Task: estimate the r2SCAN+rVV10 result for the band of the bend of SiH bonded to three Si (18 modes per cell) on Si(111) with 100% of its topmost atoms present as Si–H (one H each) (1.2 nm² cell).
Answer: harmonic vibrational frequency of the band's lowest mode 620 cm^-1 and harmonic wave number of the uppermost mode in the band 640 cm^-1

Q: What does r2SCAN+rVV10 give for the band of the Si-N stretch of NH2 bonded to Si (mixed with the motion of the slab's own bonds; 7 modes per cell) on (101)-oriented alpha-cristobalite SiO2 with 4.9 surface NH2 sites per nm² (1.6 nm² cell) (remark: such values missed their lab check in r2SCAN+rVV10; one of several forms of this termination)?
A: The harmonic vibrational frequency of the band's lowest mode is 870 cm^-1 and the harmonic wave number of the uppermost mode in the band is 891 cm^-1.